DFT results

r²SCAN gives V₅MoAl₂ [No. 115] a magnetization M of 0.34 μ_B/atom.
r²SCAN predicts that Sr₂N₂I [No. 15] has a magnetization M of 0.00 μ_B/atom.
r2SCAN+rVV10 predicts that Tl2CePuS4 [P2/m] has a magnetization M of 0.00 μ_B/atom.
r²SCAN predicts that CrZn₂Ga [No. 123] has a magnetization M of 0.00 μ_B/atom.